Computed values

Formula  Symmetry  Case  Theory  Remark  Workfunction [eV]
tetragonal GaSn<sub>2</sub>Sb(110) surface  I-42d, No. 122  film thickness 6.7 Å  MS-B86bl  -  4.31
hexagonal ScCo<sub>6</sub>Ge<sub>6</sub>(10-11) surface  P6/mmm, No. 191  film thickness 7.5 Å  DFT (PBEsol)  -  4.92
tetragonal RuPt<sub>2</sub>(001) surface  I4/mmm, No. 139  film thickness 11.7 Å  HISS  -  5.46
VMo  -  slab cut parallel to the (001) plane, ~12 Å slab cut parallel to {100} of the cubic parent structure, with W occupying the outermost Mo sites  DFT (r2SCAN)  -  4.28
LaIrIn2  Cmcm  (001) surface, 8.1 Å film  r2SCAN+SOC  -  3.85
RhNiCuGa  -  slab cut parallel to the (110) plane, with a thickness of about 8 Å  hybrid DFT (HSE06)  doubtful  4.90
Sc<sub>2</sub>NiAl  -  slab cut parallel to the (110) plane, thickness ≈ 9 Å, Ga substituted for the outermost Al  hybrid DFT (HSE06)  -  3.58
tetragonal Ta<sub>2</sub>NbAl<sub>2</sub>(101) surface  P4/mbm, No. 127  film thickness 12.4 Å  DFT (r2SCAN)  -  3.91
tetragonal YScTe(100) surface  P4/nmm, No. 129  film thickness 8.4 Å  DFT (r2SCAN)  -  3.42
tetragonal MgAuZn<sub>2</sub>(100) surface  I4/mmm, No. 139  film thickness 4.0 Å  DFT (r2SCAN)  doubtful  3.73
hexagonal Zr<sub>3</sub>RhGa<sub>5</sub>(10-10) surface  P-62m, No. 189  film thickness 5.7 Å  hybrid DFT (HSE06)  -  3.89
rhombohedral TiCrC(11-20) surface  R3m, No. 160  film thickness 10.3 Å  DFT (r2SCAN)  -  3.23